First-principles data

When 3C-SiC:Se (F-43m, [Se] = 3.0×10²¹ cm⁻³, 6.25% of C sites) (neutral dopants in a periodic supercell, undoped r2SCAN lattice parameters, without SOC) is calculated with TASK on r2SCAN geometries (remark: not checked against measurements), the Fermi velocity relative to that of the undoped band, corrected for supercell zone folding is 1.02, the unfolded spectral weight at the Fermi level is 73 %, the projection of the band onto Se atoms at the Fermi surface is 5.0 % and the projected weight of the undoped band on the atom to be replaced, at the Fermi surface is 1.4 %.